Calculated properties

Crystal & Case & Theory & Remark & Result \\
\hline
Si & nitrogen–fluorine defect pair (N_Si–F_i), charge 0, atom: N with 3 Si at 1.82 to 1.84 Å and 1 F at 2.34 Å, part of the defect & PBEsol ΔSCF on r²SCAN geometries & such values missed their lab check; one k-point can split like atoms by about 0.3 eV & N 1s binding energy minus that of nitrogen substituting for silicon in charge state -1 0.28 eV \\
clean (0001) surface of ruthenium & reaction Ru(EtCp)(dmpd) → C14H19Ru* + H* (by C-H scission; Ru(EtCp)(dmpd) = (2,4-dimethylpentadienyl)(ethylcyclopentadienyl)ruthenium) at a full inhibitor layer of trimethoxy(propyl)silane (bound by Si(nPr)(OMe)3 → SiC6H15O3* + ½ H2; 1.9 per nm²), less one molecule per cell,, 1.57 nm² supercell & rev-vdW-DF2//r²SCAN+rVV10 & not checked against measurements & apparent barrier (transition state vs. separated reactants) -0.69 eV; reaction barrier from the adsorbed state 0.24 eV; shift of the transition-state energy by the inhibitor, inhibited less uninhibited surface, each at its best site 0.47 eV; energy of the adsorbed products relative to the separated reactants -1.31 eV \\
the reaction CH2NH* → CH2N* + H* on Al/Sc-terminated Al3Sc(111) & - & harmonic transition-state theory on r²SCAN+rVV10//rev-vdW-DF2 & the same calculation in rev-vdW-DF2 missed its lab check on barriers & base-10 logarithm of the forward reaction rate constant in s⁻¹ at 200 °C -1.4; base-10 logarithm of the forward reaction rate constant in s⁻¹ at 300 °C 1.2; base-10 logarithm of the forward reaction rate constant in s⁻¹ at 400 °C 3.0; log10(k_rev/s⁻¹) at 300 °C, per site at unit coverages 0.9; base-10 logarithm of the reactive sticking coefficient at 300 °C 0.0 \\
zinc blende GaN with Be on 16.7% of the cation sites and Sn on 16.7% of the cation sites & stress-free, one quasi-random Ga32Be8Sn8N48 cell & r²SCAN+rVV10 & - & ECN(N) 3.9; average bond length lav of N 1.935 Å \\